Crystal & Case & Method & Remark & avg. phonon-defect scattering rate (ΔM only, f = 0.5 THz) [ns⁻¹] & avg. phonon-defect scattering rate (ΔM only, f = 1 THz) [ns⁻¹] & avg. phonon-defect scattering rate (ΔM only, f = 1.5 THz) [ns⁻¹] & avg. phonon-defect scattering rate (ΔM only, f = 2 THz) [ns⁻¹] & avg. phonon-defect scattering rate (ΔM only, f = 3 THz) [ns⁻¹] \\
\hline
zinc-blende AlSb & Sb-site Cl, 1×10²⁰ cm⁻³ neutral defects, chlorine relaxed off-site into a vacancy–interstitial-like configuration & PBEsol (partly with r2SCAN force constants) + T-matrix and Boltzmann transport & the same calculation in r2SCAN missed its lab check; rough, as a distortion around the defect is nearly unstable & 0.040 & 0.69 & 6.2 & 28 & 87 \\